Simulation summary

Within harmonic transition-state theory on r2SCAN+rVV10//rev-vdW-DF2, Si₂Cl₆* → SiCl₂SiCl₃* + Cl* on the Si-terminated Mo₃Si(110) surface with 3.0 PF₃/nm² preadsorbed (1.35 nm² cell) (remark: the same calculation in rev-vdW-DF2 missed its lab check on clean surfaces' barriers; the layer rearranges into a higher form than its reference, and a lower one may exist; any barrier to entering the layer is left out; may be too fast, as any rise to the separated fragments isn't counted) is found to have a log10 of the reactive sticking probability at 300 °C, assuming no blocking by the layer of -4.1. Within B3LYP-D4/C-PCM with 12 explicit outer waters, aqueous [Fe(C2H7O7P2)(H2O)5]⁺ (octahedral, quintet, ligand bound by 1 phosphoryl O, protonated at alcohol O and phosphoryl O ×3; ligand, in any protonation state: 1-hydroxyethane-1,1-diphosphonate) is found to have a ⟨r(Fe–O_phosphoryl)⟩ of 2.006 Å, an average Fe–O distance to the coordinated water molecules of 2.190 Å, a number of H-bonds donated by the solute to the outer waters of 9 and a total number of HBs accepted from the outer solvating waters of 5. A freestanding 3.09 nm (010) film of TiSi₂ (Fddd) (with a the shortest axis and c the longest, 45 atomic layers, both faces Si-terminated and cut 0.72 Å above the next Ti layer, 300 K, current along [10-1]) was studied in r2SCAN (remark: not checked against measurements), where its ballistic conductance normalised to width equals 18.7 G₀/nm, its area-normalized ballistic conductance equals 0.470 ×10¹⁵ S/m², its conductance per unit cross section relative to bulk in the ballistic limit equals 0.806 and its bulk-normalized conductivity (CRTA, same τ as bulk) equals 0.614. Within rev-vdW-DF2//r2SCAN+rVV10, the reaction Y(tfac)2* + Htfac(g) → Y(tfac)3* + H* (on O) (tfac = trifluoroacetylacetonate) at a top Y atom (originally bonded to 5 O) on clean bixbyite Y₂O₃(111) (1.94 nm² cell) (remark: not checked against measurements; a state may be metastable) is found to have an energy change on ligand uptake of -1.91 eV. A surface O atom (bonded to Hf, and to Al of the adsorbate; 1.3 Å below the adsorbate-free surface's top heavy atom) beside the adsorbed product of the step O-H* + AlCl3 → O-AlCl2* + HCl on amorphous HfO₂ with 6.7 OH groups/nm² (coverage 0.84 per nm²) was studied in r2SCAN+rVV10 (remark: one small patch, and a learned potential made the glass; the product may have lower forms), where its O-Hf bond distance equals 1.94 Å and its distance from surface O to the bonded Al atom of the adsorbate equals 1.70 Å. A substitutional palladium impurity at the magnesium site (Pd_Mg) in rock-salt MgO (charge +1, spin 1/2, about D4h symmetry, nucleus: Mg with 6 O at 2.07 to 2.20 Å, 4.24 Å from the atom with the most spin, mean of 4 alike) was studied in r2SCAN on HSE06 geometries (remark: the isotropic part lacks core polarization), where its A_iso(²⁵Mg) equals -0.64 MHz and its anisotropic ²⁵Mg hyperfine coupling constant b (A∥ = a + 2b) equals -0.11 MHz. The band of the O-H stretch of hydrogen-bonded OH bonded to two Al (the higher in wavenumber of 2 such; one mode per cell) at the reacting site after the step O-SiMe3* + AlMe3 → O-AlMe2* + SiMe4 (earlier: SiMe3(NMe2) binds at O-H and loses NMe2 as HNMe2) on hydroxylated α-Al₂O₃(0001) surface with 15.3 bridging OH groups per nm² (1.4 nm² cell) was studied in PBEsol (remark: not checked against measurements; the product may have lower forms), where its IR intensity per cell with the field normal to the surface equals 88 km/mol. gaseous NiMe2(tmeda)⁺ (doublet, cation of: dimethyl(tetramethylethylenediamine)nickel) was studied in ωB97X-D3(BJ), where its highest Hirshfeld spin population among the methyl ligands equals 0.01 and its Hirshfeld spin population on the tetramethylethylenediamine ligand equals 0.09. Within HSE06, a silicon-site vacancy neighboring a substitutional magnesium impurity at the silicon site (V_Si–Mg_Si) in 4H-SiC (on the quasi-cubic site of Si and the quasi-cubic site of Si, net spin 1 μB at charge -1 and 2 μB at charge -2, in a metastable form at charge -2) (remark: the same atoms are lower as another defect; may be a broken-symmetry spin state; the spin is unsure; the pair isn't bound at some charges) is found to have a configuration-coordinate difference ΔQ between the q = -1 and q = -2 equilibrium geometries of 1.25 amu^½ Å and a ΔR_max between charge states -1 and -2 of 0.19 Å. the polar Pca2₁ phase of Hf₀.₅Zr₀.₅O₂ with 3.12 cat.% Mg and 6.25 cat.% Ta (stress-free, one quasi-random Zr15Hf14Ta2MgO64 cell) was studied in r2SCAN+rVV10, where its mean Born dynamical charge of Ta equals 6.23 e, its mean Born dynamical charge of Hf equals 5.25 e, its mean Born dynamical charge of Zr equals 5.34 e, its mean Born dynamical charge of Mg equals 2.41 e and its mean Born dynamical charge of O equals -2.63 e. the reaction Mo(PF3)* → Mo* + PF3* on Si-terminated hexagonal MoSi2(10-11) was studied in harmonic transition-state theory on r2SCAN+rVV10//rev-vdW-DF2 (remark: the same calculation in rev-vdW-DF2 missed its lab check on barriers; only an estimate, as no saddle converged), where its lg(k_fwd/s⁻¹) at 200 °C equals -0.4, its lg(k_fwd/s⁻¹) at 300 °C equals 2.1, its lg(k_fwd/s⁻¹) at 400 °C equals 3.8 and its lg(k_rev/s⁻¹) at 300 °C, site-normalised, unit coverages equals 5.4. Within r2SCAN ΔSCF on r2SCAN+rVV10 geometries, a surface In atom (bonded to 3 P, and to F of the adsorbate; 0.3 Å below the adsorbate-free surface's top heavy atom) beside reacted ClF3 (split into Cl (on In and P), 2 × F (on In) and F (on P)) on bare InP(110) surface (coverage 0.68 per nm²) (remark: its lab check passed, but had no case like this; its calibration, in a metal, may not carry over; other products may be lower) is found to have an In 3d5/2 core-level binding energy (CLBE, from the surface's pre-adsorption vacuum level, aligned to one measured peak) of 449.36 eV. Within PBEsol on r2SCAN+rVV10 geometries, a short-circuited TiN(111)/Hf₀.₅Zr₀.₅O₂(001)/TiN(111) capacitor with a polar Pca2_1 film and Ti-terminated electrodes (8 cation planes thick, ordered alloy, rock-salt TiN strained to fit the film, abrupt single-domain model, polarization counted from cubic fluorite, polarized from bottom to top, with one added H atom in the bottom electrode, one per 79 Å², neutral cell) (remark: not checked against measurements; the film became distorted at an interface) is found to have an added-H formation energy with H₂ at 0 K as reference, no corrections of 1.83 eV. Within BEEF-vdW on rescaled rev-vdW-DF2 geometries, Rh in place of one Mo atom 5.2 Å below the Mo(111) surface (remark: the same calculation in rev-vdW-DF2 missed its lab check on pure metals) is found to have a substitutional formation energy E_form (Rh supplied by solid rhodium, Mo removed to solid molybdenum) of 0.63 eV. Within r2SCAN with HSE06 band edges, Rh on Pb's site in Pb2ZrTiO6 (R3m) (on the 3a site with 9 O neighbours at a mean 2.77 Å) (remark: a further charge may be stable) is found to have a most positive thermodynamically stable charge state of 4 e and a q_min (lowest stable charge state) of -1 e. A substitutional tin impurity at the silicon site neighboring a substitutional arsenic impurity at the silicon site (Sn_Si–As_Si) in α-quartz SiO₂ (charge 0, spin 1/2, about C1 symmetry, nucleus: O with 1 Si at 1.63 Å and 1 As at 1.75 Å, 1.75 Å from the atom with the most spin) was studied in r2SCAN on HSE06 geometries (remark: this charge is never the stable one; in a test radical the isotropic part was over 25% off the all-electron value), where its isotropic ¹⁷O hyperfine constant A_iso equals -41.4 MHz and its anisotropic ¹⁷O hyperfine coupling constant b (A∥ = a + 2b) equals -9.86 MHz. Within harmonic transition-state theory on rev-vdW-DF2, the reaction SiH2Cl2* → SiHCl2* + H* on Si-terminated tetragonal WSi2(112) precovered with 14.5 O per nm² (1.24 nm² cell) (remark: this method missed its lab check on clean surfaces' barriers; the surface itself rearranges; the layer rearranges into a higher form than its reference, and a lower one may exist; an adsorbed state may be short-lived; the layer rearranges into a lower form than its reference; the layer has a lower arrangement that the search missed; the barrier may be too high, as the path starts above the reactants' lowest state; may include a further rebuilding of the surface) is found to have a lg(k_rev/s⁻¹) at 300 °C, site-normalised, unit coverages of -4.7. Within ωB97M-V/SMD//B3LYP-D4, the aqueous cleavage of the Si-O bond of SiF3-OAl(OH)2(H2O) (a cluster model of a silicate of Al) by HF with H3O⁺ (3 further explicit waters, etchant at 1 mol/L, its parts already together, associative path) (remark: this method missed its lab check; the metal has fewer neighbors than in many solids, so may react far more easily than its film; the metal may hold too few waters; forms with a further bridge, which can be much lower, were left out) is found to have a gas-phase electronic energy component of the Gibbs free energy of activation at 25 °C of 24.6 kJ/mol, a solvation contribution to the Gibbs free energy of activation (implicit solvent, 25 °C) of 30.1 kJ/mol, a ΔZPE‡ at 25 °C of -3.2 kJ/mol, a finite-temperature enthalpy correction to the Gibbs free energy barrier (without ZPVE) at 25 °C of 2.7 kJ/mol and an entropic contribution (−TΔS‡) to the Gibbs free energy of activation at 25 °C of -7.6 kJ/mol. Within r2SCAN, a Zn atom (bonded to 4 O; 3.32 Å from the defect) at an O vacancy (charge +2; the missing O was bonded to 3 In; nearest metals In at 2.0 Å, In at 2.3 Å, Zn at 3.3 Å, In at 3.3 Å and In at 3.6 Å) in non-crystalline In-Zn oxide of metal composition In:Zn = 2:1 (remark: not checked against measurements; a learned potential made the glass; the structure isn't a minimum in HSE06; includes a lasting rearrangement of the glass; without the cell's charged background, about 0.2 eV higher per unit of positive charge; with the core hole its sign may differ) is found to have an initial-state Zn 1s binding energy relative to the average for zinc in the defect-free film of 0.28 eV and a Zn 1s binding energy shift in the initial-state approximation, relative to the same atom without the defect of -0.35 eV. An O atom (bonded to 4 Zn; 3.75 Å from the defect) at interstitial H (charge -1; as H on metal; nearest metals Zn at 1.8 Å, Zn at 1.8 Å, Zn at 2.6 Å, Zn at 2.8 Å and Zn at 2.8 Å) in non-crystalline Ga-Zn oxide of metal composition Ga:Zn = 1:5 was studied in HSE06 on r2SCAN geometries (remark: such values missed their lab check; a learned potential made the glass; usually not the lowest form at this charge; the sign means little, as η is near 1), where its nuclear quadrupole coupling constant C_Q of ¹⁷O equals 1.26 MHz. a regular As-As bond near the Al₂O₃/As-terminated In₀.₅Ga₀.₅As(001) interface (1.2 Å into the In0.5Ga0.5As from interface 2, the lower As-terminated (001) face of In0.5Ga0.5As against Al2O3, total charge 0, reaction: among the atoms of As-As + HF, a step that breaks As-H, As-As and Al-F and forms As-As, As-H, Al-O, Al-F, O-Al and Al-F) was studied in HISS (remark: one path at one site in one model; not checked against measurements), where its reaction energy, ΔE equals -0.97 eV. An In atom (with a share of the trapped electrons; neighbours O at 2.07, 2.18, 2.41, 2.46 and 2.55 Å; nearest metal In at 2.94 Å; 3.82 Å from the defect) at interstitial H (charge -1; as a hydroxyl; nearest metals Zn at 2.5 Å, Zn at 2.5 Å, Zn at 2.5 Å, Zn at 2.8 Å and Ga at 3.2 Å) in amorphous In-Ga-Zn oxide (In:Ga:Zn = 1:1:4) was studied in r2SCAN (remark: a learned potential made the glass; it may ionize in a larger cell; metals trap two of the electrons, and in HSE06 such forms are almost never as stable as charge +1), where its additional s electron count in the atom's sphere compared with its defect-free value equals 0.14. Within LDA, Zn+W co-substituted rocksalt GaN (cation-site fractions: 6.25% Zn, 2.08% W) (stress-free, one quasi-random Ga44Zn3WN48 cell) (remark: the same calculation in r2SCAN+rVV10 missed its lab check) is found to have an E − Ewz of 806.5 meV per formula unit. An O atom (bonded to 1 In and 2 Zn at 1.92 to 2.05 Å) in non-crystalline In-Zn oxide of metal composition In:Zn = 1:3 (defect-free, quenched sample 7) was studied in LAK on r2SCAN geometries (remark: such values missed their lab check; a learned potential made the glass), where its nuclear quadrupole coupling constant C_Q of ¹⁷O equals 3.35 MHz. SiH₄ adsorbate on RhSi(011) in the MnP structure type (axis setting b < a < c), Si-terminated and precovered with 10.1 F atoms per nm² (1.58 nm² cell) was studied in optB88-vdW//rev-vdW-DF2 (remark: the same calculation in rev-vdW-DF2 missed its lab check on clean surfaces; the surface itself rearranges; the layer rearranges into a lower form than its reference; an adsorbed state may be short-lived; it may split as it lands; may include a further rebuilding of the surface), where its adsorption energy ΔE_ads (exothermic negative) equals -0.60 eV. CH₂CHCH* + O* -> CHCHCH* + OH* on Rh (100) was studied in rev-vdW-DF2 (remark: not checked against measurements), where its reaction energy with each species adsorbed separately equals -0.27 eV. amorphous indium gallium zinc oxide (In:Ga:Zn = 2:1:2 in atomic ratio) with interstitial oxygen (at a site where it rests at charge 0 as a peroxide ion, with O bonded to Ga at 1.97 Å, In at 2.24 Å, and O bonded to Zn at 1.98 Å, Zn at 2.00 Å, Zn at 2.43 Å, Fermi level at the conduction band minimum, against ½O2) was studied in r2SCAN (remark: a learned potential made the glass; not checked against measurements, and a related check on crystals missed; a single hole may be bound too weakly; one site in one model; includes a lasting rearrangement of the glass), where its defect formation energy E^f[X^q] for q = -1 equals 0.19 eV. Within HSE06 ΔSCF, an N atom (bonded to 2 Al at 1.80 to 1.81 Å and 1 Ga at 1.84 Å; 0.0 Å from the defect's centre; 0.9 Å into the Al0.25Ga0.75N from the interface at the N face (000-1) of Al0.25Ga0.75N) at an N dangling bond (backed by two Al and one Ga) (charge -1; 0.9 Å into the Al0.25Ga0.75N from the interface at the N face (000-1) of Al0.25Ga0.75N) in a stack of Si₃N₄ on polar Al₀.₂₅Ga₀.₇₅N surfaces (remark: atoms' shifts narrowly missed their lab check; one small model of the interface) is found to have a ΔEB(N 1s) relative to the same atom in the defect-free system of -2.97 eV. CO on AlN(101̄0) with every top Al capped by one NH₂ and every top N capped by one H (coverage 1.08 per nm², intact) was studied in ωB97M-V//r2SCAN+rVV10 (remark: not checked against measurements), where its adsorbate binding energy Eb (more negative = stronger binding) equals -0.16 eV. The reaction B-O + H2 → B-H + H-O of one molecule with one B-O bond in Si₃₀B₈O₇₂ model of borosilicate glass with four B for every 15 Si (at one 1.37 Å bond picked as typical, with the attacked B bonded to 3 O, and the leaving O to 1 B and 1 Si at an angle of 118° to the bond) was studied in r2SCAN+rVV10 (remark: this method missed its lab check on reaction energies; the glass is a bond-switching model; the attacked bond doesn't fully break), where its energy of reaction from the separated gas molecule and glass, negative when energetically favored equals 0.98 eV. Within r2SCAN, the Mo(110)/BCC Ta(110) coincidence interface doped with Sn (substituting on the most compressed Mo site, one solute atom per 0.63 nm², matched at 9:8 surface cells, rotated by 19.5°, Ta strained by 1.1% and 1.1%) (remark: not checked against measurements; an idealized interface, with no sites tried inside the Ta; an atom of the conductor has entered the other material) is found to have a segregation energy from substitutional solution in bulk molybdenum (negative when the solute is bound) of 0.07 eV. Within r2SCAN+rVV10, the reaction Si-CH3 + HBr → Si-Br + CH4 of one molecule with one Si-CH3 bond in organosilicate glass (SiCOH) with one methyl group to each Si (modelled as Si22C22O33H66) (at one 1.85 Å bond picked for a low product, with the attacked Si bonded to 2 O and 2 C, and the leaving C to 3 H and 1 Si at angles of 111°, 111° and 112° to the bond, before the molecule comes) (remark: the glass is a bond-switching model) is found to have a QTAIM charge of the attacked Si center of 3.04 e and a Bader charge of the leaving carbon of -0.73 e.